Computed values

formula, system, functional, remark, result
"InGaZnO4 (amorphous, low density, 4.75 g/cm³)", "O atom (bonded to 1 In and 3 Zn at 1.95 to 2.06 Å), quenched structure 3, no defects", HSE06 on r2SCAN geometries, such values missed their lab check; a learned potential made the glass, oxygen-17 quadrupolar coupling C_Q -2.78 MHz
an O vacancy holding two H in amorphous In-Ga-Zn oxide (In:Ga:Zn = 4:2:3), -, HSE06, a learned potential made the glass; not checked against measurements; in r2SCAN it would probably ionise first at some sites, "standard deviation over sites of the lowest single-hop migration barrier for H moving between metal atoms, charge state 0 0.41 eV"